Simulation summary

## amorphous InGaZnO4 (cooled at 270 K/ps), In atom (bonded to 5 O; 3.19 Å from the defect) at interstitial H (charge -1; as H on metal; nearest metals Zn at 1.6 Å, In at 1.8 Å, Ga at 2.5 Å, Zn at 3.0 Å and In at 3.2 Å)
HSE06 on r²SCAN geometries results
remark: such values missed their lab check, which had only other elements; a learned potential made the glass; usually not the lowest form at this charge
¹¹⁵In C_Q: 284 MHz